At the r2SCAN with HSE06 band edges level, Ag₃P₁₁ in Cm, No. 8 shows a p type limit above valence band of -0.34 eV.
At the DFT-r2SCAN level, Ga on Si's site next to S on Si's site in diamond cubic Si in Fd-3m shows a lowest energy found relative to the nearest pair (charge +1, 3.85 Å apart) of 0.81 eV, a lowest energy found relative to the nearest pair (charge +1, 4.52 Å apart) of 0.94 eV and a lowest energy found relative to the nearest pair (charge +1, 5.45 Å apart) of 1.00 eV.
According to DFT-r2SCAN, the (10-12) surface of BaCuP in P63/mmc (ending in CuP over 2 Ba) has a tensile surface stress averaged over directions of 0.3 N/m.
At the r2SCAN with HSE06 band edges level, Li on Sr's site in Sr2TiO3F2 in P4/nmm (site 2c at 0.25 0.25 0.4, in the growth that favours it most) (remark: further charges may be stable) shows a formation energy with Fermi level at valence band top (charge -1) of 1.36 eV.
At the DFT-r2SCAN level, the Y₂ScIrGa₃Ge₂ (010) surface in Amm2, No. 38 (top layer Y, then Ge) shows a tensile surface stress averaged over directions of 1.7 N/m.
At the DFT-r2SCAN level, a neutral O vacancy in Ti3Sn7O20 in Cmmm (site 4i at 0 0.3 0, O-rich) shows a formation energy of 4.26 eV.
According to DFT-HSE06, the (0001) surface of Nd2TeS2 in P-3m1 (ending in S over Nd, from the bulk band edges) (remark: 4f levels left out) has an ionization potential of 6.16 eV.
According to DFT-HSE06, chlorine incorporated on the sulfur sublattice (ClS) in α-HgS has a transition level above valence band (+1/-1) of 1.87 eV and a transition level below conduction band (+1/-1) of 0.44 eV.
At the DFT-r2SCAN level, the Ca₂Pd₂Ge (100) surface in Fdd2, No. 43 (top layer half a layer of Ge, then CaPd) shows a work function of 3.38 eV.
According to r2SCAN+rVV10 with HSE06 band edges, nickel incorporated on the tin sublattice (NiSn) in AgCuZnSnSe₄ in I4̄, No. 82 (in the growth that favours it most) (remark: further charges may be stable) has a formation energy with Fermi level at valence band top (charge 0) of 1.25 eV, a formation energy with Fermi level at valence band top (charge -1) of 1.56 eV and a formation energy with Fermi level at valence band top (charge -2) of 2.56 eV.
At the DFT-r2SCAN level, the Nd₂US₅ (001) surface in Pnma, No. 62 (top layer S, then 3 S) shows a surface energy of 0.52 J/m².
At the DD-RSH-CAM level, fluorine incorporated on the selenium sublattice (FSe) in ordered CdSe₀.₂₅S₀.₇₅ in Pmn2₁, No. 31 (remark: further charges may be stable) shows a transition level above valence band (+1/-1) of 2.53 eV and a transition level below conduction band (+1/-1) of 0.08 eV.